Task: estimate the r2SCAN result for Ge3N4 [I-43d].
Answer: avg. Bader vol. (Ge) 8.4 Å3 and avg. Bader vol. (N) 13.4 Å3

Q: What does r2SCAN give for CdIrTeO6 [P-31c]?
A: The net magnetic moment μ is 0.1 Bohr magnetons per atom.

Task: estimate the HSE06 result for SnF3 [C2/c].
Answer: theoretical energy gap 5.0 eV

Task: estimate the r2SCAN result for MgPt12B4 [Im-3].
Answer: partial DOS of Pt 5d states at EF per eV and Pt atom 0.45 and partial DOS of B 2p states at EF per eV and B atom 0.14

Q: What does r2SCAN give for PrPtSb [P63mc]?
A: The mean Bader effective charge QB of Pr is 1.68 e, the mean Bader effective charge QB of Pt is -1.32 e and the mean Bader effective charge QB of Sb is -0.36 e.

Q: What does r²SCAN+rVV10 shifted to the HSE06 gap give for Na2AsTe2 [P212121]?
A: The na(589 nm) is 3.47, the refractive index along the b axis at 589 nm is 2.95 and the refractive index at 589 nm for light polarized along c is 3.45.

Q: What does r2SCAN give for V6Mo5Mn [Immm]?
A: The bulk resistivity times mean free path along the axis where the product is largest is 15.2 ×10⁻¹⁶ Ω m².

Task: estimate the r²SCAN+rVV10 result for KLi2Tl3I6 [C2/m].
Answer: distance between the nearest lithium and iodine atoms 2.92 angstrom, distance between the nearest thallium and iodine atoms 3.32 angstrom and distance between the nearest potassium and iodine atoms 3.37 angstrom

Q: What does r2SCAN give for BaPt3AuGa [P-6m2]?
A: The spectral width of the hyperbolic regime is 0.00 eV and the average imaginary part of the interband relative permittivity (800–2500 nm) is 30.

Task: estimate the r2SCAN result for Cs3Rh2O6 [R-3].
Answer: distance between the nearest rhodium and oxygen atoms 1.98 angstrom and distance between the nearest cesium and oxygen atoms 2.92 angstrom

Task: estimate the r2SCAN result for Ti6Zn2CN [Fm-3m].
Answer: bare intraband plasma frequency ħω_p 3.35 eV, ħω of the lowest plasmon 15.76 eV, solar-weighted absorptance of an optically thick sample 48 %, light transmittance τv of a 10 nm layer 18 % and average imaginary part of the interband relative permittivity (800–2500 nm) 17

Q: What does HSE06 give for TlNpSe2F [P21/m]?
A: The theoretical energy gap is 1.9 eV.

Q: What does r²SCAN+U give for BaLa5Cr5TiO18 [P3]?
A: The effective mass of electrons is 4.60 m0.

Q: What does r2SCAN give for TaNbIrPd [Pmmm]?
A: The number of electrons in occupied 4d states per Pd atom is 9.1 and the normalized first moment of the occupied Pd 4d projected density of states about EF is -4.01 eV.

Q: What does r²SCAN+rVV10 give for Ba2InSbTe5 [Cmc21]?
A: The effective mass of electrons is 0.23 m0.

Task: estimate the r2SCAN result for Ca3Fe2Ge7 [Cmmm].
Answer: avg. Bader vol. (Ca) 13.5 Å3, avg. Bader vol. (Fe) 14.7 Å3 and avg. Bader vol. (Ge) 23.2 Å3

Q: What does r²SCAN + SOC give for CsPO2N2H4 [P43212]?
A: The spin splitting ΔEVB is 0.00 meV and the conduction-band spin splitting is 0.00 meV.

Task: estimate the r²SCAN shifted to the HSE06 gap + SOC result for LiPb2InBr6 [R3].
Answer: long-wavelength limit of the optical refractive index n∞ 2.22, optical dielectric constant 4.95, n at 589 nm 2.43, birefringence Δn at long wavelengths 0.009, birefringence (λ = 589 nm) 0.007 and E_onset (direct absorption, α = 1/μm) 2.35 eV

Task: estimate the r2SCAN result for RbNbWO6 [Imma].
Answer: hole effective mass along b 1.4 m0, c-axis hole effective mass 2.6 m0 and hole eff. mass (a direction) 4.6 m0

Task: estimate the r2SCAN result for CeTiGe [I4/mmm].
Answer: shear modulus 48.4 GPa, Young modulus 119 GPa, Poisson's ratio 0.23, crystal density 6.30 g/cm3, bulk modulus (K) 73.2 GPa and universal anisotropy 0.43

Task: estimate the r2SCAN result for Cr2MnC [Cmcm].
Answer: partial DOS of Cr 3d states at EF per eV and Cr atom 1.19, partial DOS of Mn 3d states at EF per eV and Mn atom 0.42 and partial DOS of C 2p states at EF per eV and C atom 0.090

Task: estimate the r2SCAN result for TiAuAl2 [P4/mmm].
Answer: heat of formation -0.5 eV/atom

Task: estimate the r2SCAN result for Sc4PdZn2Al [R-3m].
Answer: principal EFG component Vzz at the Pd site 2.68 ×10²¹ V/m², asymmetry parameter of the electric field gradient at Pd 0.00, absolute value of eQV_zz/h at the palladium nucleus 42.7 MHz, highest zero-field quadrupole resonance frequency of the Pd nuclei 12.8 MHz, principal EFG component Vzz at the Zn site 0.44 ×10²¹ V/m² and asymmetry parameter of the electric field gradient at Zn 0.00

Q: What does r2SCAN give for Li7MnN4 [P42/nmc]?
A: The electron DOS mass mde is 6.1 m0, the effective density of states in the conduction band at room temperature is 3.8e+20 cm^-3, the splitting between the lowest CB and the next like-spin CB is 0.00 eV, the hole effective mass is 2.2 m0, the hole DOS mass mdh is 3.0 m0 and the effective density of states in the valence band at room temperature is 1.3e+20 cm^-3.